Simulation summary

Q: What does rev-vdW-DF2 give for the (100) surface plane of BaIrNiAs$_2$ [#119] (d$_{slab}$ = 10.0 Å) (remark: doubtful: it includes the strain energy of another functional's geometry)?
A: The specific surface energy is 0.90 J m⁻².

Task: estimate the GGA-PBEsol result for the (001) surface plane of Nb$_6$Mo$_5$Al [#71] (d$_{slab}$ = 6.8 Å).
Answer: specific surface energy 2.94 J m⁻²

Task: estimate the GGA-PBEsol result for the (100) surface plane of CrFe$_2$Rh [#139] (d$_{slab}$ = 7.2 Å) (remark: doubtful).
Answer: specific surface energy 2.82 J m⁻²

Task: estimate the GGA-PBEsol result for the (100) surface of La3Cu [Imm2] (9.0 Å film).
Answer: specific surface energy 0.99 J m⁻²

Task: estimate the r²SCAN result for the (110) surface plane of Pt$_2$AuZn$_3$ [#123] (d$_{slab}$ = 4.0 Å).
Answer: specific surface energy 1.48 J m⁻²

Q: What does GGA-PBEsol give for the (001) surface plane of SrGeSe$_3$ [#12] (d$_{slab}$ = 9.4 Å)?
A: The specific surface energy is 0.20 J m⁻².

Task: estimate the LDA result for the (110) surface of Fe2Ir5Ni2 [C2/m] (10.6 Å film) (remark: not the ground state; doubtful: it includes the strain energy of another functional's geometry).
Answer: specific surface energy 3.29 J m⁻²

Task: estimate the GGA-PBEsol result for the (010) surface plane of V$_3$WRu$_2$ [#65] (d$_{slab}$ = 6.4 Å).
Answer: specific surface energy 3.27 J m⁻²

Q: What does GGA-PBEsol give for the (100) surface plane of HfPtPdCu [#119] (d$_{slab}$ = 5.9 Å)?
A: The specific surface energy is 2.34 J m⁻².

Q: What does r²SCAN give for the (100) surface plane of HfNi$_2$Si$_2$ [#139] (d$_{slab}$ = 3.7 Å)?
A: The specific surface energy is 2.23 J m⁻².

Q: What does HSE give for the (11$\bar{2}$0) surface plane of LaPdAuAg [#160] (d$_{slab}$ = 11.5 Å) (remark: doubtful: it includes the strain energy of another functional's geometry)?
A: The specific surface energy is 0.93 J m⁻².

Task: estimate the r2SCAN+rVV10 result for the (110) surface of ReGaSi [P4/nmm] (11.2 Å film) (remark: doubtful: it includes the strain energy of another functional's geometry).
Answer: specific surface energy 2.44 J m⁻²

Task: estimate the HSE result for the (110) surface plane of AgBSe$_2$ [#122] (d$_{slab}$ = 10.0 Å).
Answer: specific surface energy 0.14 J m⁻²

Task: estimate the MS-B86bl result for the (010) surface plane of InPd$_4$Sb$_3$ [#44] (d$_{slab}$ = 16.8 Å) (remark: doubtful: it includes the strain energy of another functional's geometry).
Answer: specific surface energy 1.09 J m⁻²

Q: What does LDA give for the (100) surface of Pu2Ni2In [P4/mbm] (14.2 Å film) (remark: not the ground state; doubtful: it includes the strain energy of another functional's geometry)?
A: The specific surface energy is 1.62 J m⁻².

Task: estimate the r²SCAN result for the (110) surface of ScNi [Pm-3m] (13.3 Å film).
Answer: specific surface energy 1.42 J m⁻²